Computed values

Formula  Space group  System  Functional  Remark  Result
NiPt2O6  P-31m  -  DFT-r2SCAN  -  NN Pt–O separation 1.98 Å; NN Ni–O separation 2.04 Å
orthorhombic ZnGeN2  Pna21  O on N's site, site 4a at 0.1 0.14 0.39  r2SCAN with HSE06 band edges  -  (+1/0) donor level above the valence band 3.22 eV; (+1/0) donor level below the conduction band 0.03 eV
monoclinic AgSnO(AsO4)  C2/c, No. 15  H at an interstitial site  DFT-HSE06  -  (+1/0) donor level above the valence band 2.25 eV; (+1/0) donor level below the conduction band 0.04 eV
monoclinic silver indium tungsten oxide  P2/c, No. 13  O interstitial, in the growth that favours it most  r2SCAN with HSE06 band edges  further charges may be stable  formation energy ΔEf with the Fermi level at the center of the bandgap 2.59 eV